DFT results

gaseous Ir(C5Me5)⁻, quartet, anion of: (pentamethylcyclopentadienyl)iridium by r²SCAN-D4//ωB97X-D3(BJ) → ΔE_elec (doublet − quartet) 0.47 eV
CHF2CH2CF2 + F channel of gas-phase CF3CH2CHF2 dissociation, parent molecule: 1,1,1,3,3-pentafluoropropane by B2GP-PLYP-D3(BJ)//ωB97X-D3(BJ) (remark: not checked against measurements) → bond strength (BDE, 0 K) 5.27 eV
gaseous InCl3(py), name: trichloro(pyridine)indium by ωB97M-V without VV10//ωB97X-D3(BJ) (remark: not checked against measurements) → α_iso (static, electronic) 20.8 Å^3
4H-SiC, silicon-site tungsten, 4H phase, k-type Si position, uncharged defect, 2 unpaired e⁻ by PBEsol (remark: from a small supercell, whose images affect the defect strongly) → on-site spring constant k_min of tungsten in the most compliant direction 17.4 eV/Å², on-site force constant of W along the intermediate principal axis 28.3 eV/Å², W self-force constant along the stiffest principal axis 28.3 eV/Å²